Simulation summary

cadmium metastannate (C2/m), (001) surface plane, slab thickness = 7.0 Å
functional: HSE06@PBE
computed band gap: 2.61 eV
experiment: bulk CdSnO3 (perovskite): band gap = 3.0 eV

CdPbSTe (R3m)
functional: HSE06@PBE
computed band gap: 0.68 eV

In$_{2}$GaN$_{3}$ (Cmc2$_{1}$), (100) surface plane, slab thickness = 5.2 Å
functional: PBE0@PBE
computed band gap: 1.80 eV

HfZrO4 (Pmmn), (010) surface, 5.4 Å film
functional: HSE06@PBE
computed band gap: 4.41 eV